Calculated properties

1. rhombohedral WSi4C5 (R3m, rhombohedral): MACE-MPA-0 (machine-learned potential) lowest optical phonon at the zone centre (negative if imaginary) 92.69 cm⁻¹
2. tetragonal ScPt6Zn (P4/mmm, tetragonal): SevenNet-l3i5 (machine-learned potential) lowest optical phonon at the zone centre (negative if imaginary) 71.20 cm⁻¹
3. hexagonal Nb5Ge (P-62m, hexagonal): MACE-MPA-0 (machine-learned potential) lowest optical phonon at the zone centre (negative if imaginary) -32.59 cm⁻¹
4. orthorhombic Nb4WCr3N4 (Amm2, orthorhombic): PBEsol lowest optical phonon at the zone centre (negative if imaginary) 130.6 cm⁻¹